Simulation summary

BiCo2BP2O10 (P21/m), (100) surface, ending in B (out of BO2) over 2 O, 2 O (out of BO2) and O, from the bulk band edges by r²SCAN+U → conduction band minimum below the vacuum level 3.1 eV
Cs2NaMnF6 (C2/m), (100) surface, ending in Cs over F and Cs by r²SCAN+U → computed surface electronic gap 1.50 eV
La2Al2I (P63/mmc), (10-11) surface, ending in La over Al by r²SCAN+rVV10 → E$_{vac}$ − E$_F$ 3.5 eV
HfZrO4 (Pc), F on O's site next to Sc on Hf's site, an ordered alloy by DFT-HSE06 → total magnetisation (charge state +1) 1 μ_B, total magnetisation (charge state 0) 0 μ_B, total magnetisation (charge state -1) 1 μ_B, total magnetisation (charge state -2) 0 μ_B